First-principles data

formula; symmetry; functional; crystallographic density Dx [g/cm3]; electronic density of states at the Fermi level N(EF) [per eV per atom]
BaSmIr; Pbcm; GGA-PBEsol; 8.96; 0.63